Crystal & System & Functional & Remark & Result \\
\hline
substitutional Cl on an Al site at the metastable Al-terminated θ-CuAl$_2$(001)/N-terminated WC-type TaN(0001) coincidence interface & solute on an Al site, 1.9 Å from the interface, 1.08 nm²/solute, 3:15 matched surface cells, rotated 15°, TaN strained by 0.1%/-3.7% & r2SCAN & not checked against measurements; an idealized interface, with no sites tried inside the TaN; the clean interface may be only metastable; may depend strongly on the coverage; a lower structure may exist; the solute relaxes over 1 Å off that site & ΔE$_{seg}$ from a substitutional site in bulk CuAl$_2$ (negative = attractive) -0.97 eV \\
Zr_Cu at the (112)[1-10] symmetric tilt grain boundary in θ-CuAl$_2$ & one solute per 0.83 nm² of boundary area & PBEsol & not checked against measurements & impurity segregation energy at the most favourable site with respect to a substitutional lattice site in bulk CuAl$_2$ (negative = exothermic) -1.92 eV \\